DFT results

- Cl3Cs2F2Zn (Amm2): DFT (r2SCAN) DOS near E_F (about ±0.4 eV) 1.106 states/eV per atom
- Al16Rh7Ti6 (Fm-3m), Cd substituting for Al (Cd_Al) (9-fold site), substitution level 1/16: rev-vdW-DF2 DOS near E_F (about ±0.4 eV) 0.616 states/eV per atom
- Ti2ZnN (P63/mmc), Ru substituting for Zn, 1 in 8: DFT (PBEsol) DOS near E_F (about ±0.4 eV) 0.623 states/eV per atom
- Zr2Ta2MoC5 (C2/m), neutral Mo-on-Ta antisite, 30-atom cell: r2SCAN+SOC DOS near E_F (about ±0.4 eV) 0.268 states/eV per atom
- B3Mo5 (Fmmm): DFT (r2SCAN) DOS near E_F (about ±0.4 eV) 0.492 states/eV per atom
- Ta2Si (ditantalum silicide) (I4/mcm), Pd substituting for Si (Pd_Si), substitution level 1/8: optB88-vdW DOS near E_F (about ±0.4 eV) 0.607 states/eV per atom
- Hf3Rh2In3 (P31m), neutral Hf-on-Rh antisite, 48-atom cell: r2SCAN-L DOS near E_F (about ±0.4 eV) 0.528 states/eV per atom
- AgGaSr2 (P4/mmm): DFT (PBEsol) DOS near E_F (about ±0.4 eV) 0.678 states/eV per atom
- Cd2Cu3Ga (P63/mmc): DFT (PBEsol) (remark: doubtful) DOS near E_F (about ±0.4 eV) 0.190 states/eV per atom
- Ag3CaGa2 (P6/mmm), neutral N at an interstitial site (N_i), calculated in a cell of 36 atoms: optB88-vdW DOS near E_F (about ±0.4 eV) 0.378 states/eV per atom
- RuSe8Ta3 (Cm): r2SCAN+rVV10 DOS near E_F (about ±0.4 eV) 0.426 states/eV per atom
- ordered Sc3Ga0.25Al0.75 (P4/mmm), neutral Sc vacancy (V_Sc) (site 4 of 5), calculated in a cell of 32 atoms: DFT (r2SCAN) DOS near E_F (about ±0.4 eV) 1.228 states/eV per atom
- Ir2Si2Sr (I4/mmm), neutral Si antisite on the Ir site (Si_Ir), calculated in a cell of 45 atoms: r2SCAN+SOC DOS near E_F (about ±0.4 eV) 0.311 states/eV per atom
- Al2CLaMn2 (P4/mmm), neutral Mn vacancy (V_Mn), calculated in a cell of 24 atoms: mBEEF (remark: doubtful: the cells may be in different spin or electronic states, so their differences needn't come from the stated change) DOS near E_F (about ±0.4 eV) 0.471 states/eV per atom, spin polarization near the Fermi level -18.56 %, total spin magnetic moment of the cell 9.529 μ_B, maximum site-projected spin moment 2.606 μ_B
- ScZr2As (Cmcm): MS1 DOS near E_F (about ±0.4 eV) 0.829 states/eV per atom
- MoN (molybdenum mononitride) (P6_3/mmc), Ge substituting for Mo (Ge_Mo) (site 1 of 2), substitution level 1/16: AM05 DOS near E_F (about ±0.4 eV) 0.412 states/eV per atom